DFT results

Mo1 Se1 Te1 in #156
functional: PBE0@PBE
calculated band gap Eg: 1.43 eV

calcite-type vanadium borate, +1% biaxial strain in the (0001) plane, other dimensions held
functional: GGA-PBEsol
calculated band gap Eg: 0.00 eV

Al3 Cu1 in #166
functional: GGA-PBEsol
remark: doubtful
⟨vF⟩: 9.189 10⁵ m/s

M'-lutetium tantalate, at 5 GPa
functional: HSE06@PBE
calculated minimum vertical band gap: 6.268 eV

Bi2 O6 Sr1 in #162, +1.5% uniaxial strain along [0001]
functional: GGA-PBEsol
remark: without LO-TO splitting
highest-frequency Γ mode without LO–TO splitting: 555 cm⁻¹

Ta3Al5 in Pmmm, +2% biaxial strain in the (001) plane
functional: PET-OMat-S (machine-learned potential)
elastic strain energy: 7.107 meV/atom
average in-plane stress (σxx + σyy)/2 (tensile > 0): 3.364 GPa

Ge3Si3N8 in Pm
functional: GGA-PBEsol
average volume per atom: 11.4 A^3/atom

Cd2MnSiO6 in Fm-3m
functional: MACE-MPA-0 (machine-learned potential)
remark: not the ground state
isotropic shear modulus μ (Hill approximation): 69.83 GPa
polycrystalline Young's modulus (Hill): 184.2 GPa
stiffness matrix element C11: 215.1 GPa
stiffness matrix element C12: 146.7 GPa
stiffness matrix element C44: 112.2 GPa
Poisson's ratio νH in the Hill approximation: 0.319